Computed values

Compound  Theory  Result
(H + Br)/Si(111) at coverages θ_H = 2/3 and θ_Br = 1/3  DFT-PBEsol  grafting energy -0.254 eV per site
1:1:1 F/H/N-terminated diamond (111) surface (ε = −1%)  Ours   (LDA)  grafting energy 0.523 eV per site; ionisation energy 6.16 eV; electron affinity (EA) 2.01 eV